C1 Mn1 O1 Si1 (space group Cm)
functional: DFT-PBE
net moment: 0.00 μB per atom

ordered Mg0.875Zn0.125Se (space group Cmmm)
functional: MACE-MPA-0 (machine-learned potential)
lowest optical phonon at the zone centre (negative if imaginary): 56.46 cm⁻¹

Bi2 Cu1 Mg1 Sr1 (space group P3m1)
functional: DFT-PBEsol
density: 6.891 g/cm³
mean distance to the nearest neighbour: 2.907 Å
lattice constant a: 4.534 Å
lattice constant c: 8.032 Å
mean distance from the Bi site to its 4 nearest neighbours: 2.810 Å

Cu5 In3 O4 (space group Cm)
functional: DFT-PBEsol
lattice constant a: 5.908 Å
lattice constant b: 6.165 Å
lattice constant c: 10.24 Å
density: 6.467 g/cm³
mean distance to the nearest neighbour: 1.916 Å
β of the conventional cell: 90.65 °